Simulation summary

Compound	Space group	System	Method	Remark	Result
SnGeSb4Se8	Cm	sheet, 1 layer	HSE06@PBE	doubtful: the step to a band edge, which was taken from another method's bands, may not hold here	E$_{vac}$ − E$_{VBM}$ 5.48 eV
2H-WSSe	-	2D slab, 1 layer	MS2	doubtful	electron affinity 3.33 eV